Computed values

[r2SCAN meta-GGA] tetragonal La4Ge2Sb [I-42d], 121Sb Mössbauer spectroscopy: isomer shift against InSb (Sb) = 1.19 mm/s, quadrupole coupling (Sb) = -3.07 mm/s, field gradient Vzz (Sb) = 7.00 ×10²¹ V/m², field gradient's asymmetry (Sb) = 0.00
[r2SCAN meta-GGA] tetragonal InAu5Sb [P4/mmm], 121Sb Mössbauer spectroscopy: isomer shift against InSb (Sb) = -2.14 mm/s, quadrupole coupling (Sb) = -3.80 mm/s, field gradient Vzz (Sb) = 8.66 ×10²¹ V/m², field gradient's asymmetry (Sb) = 0.00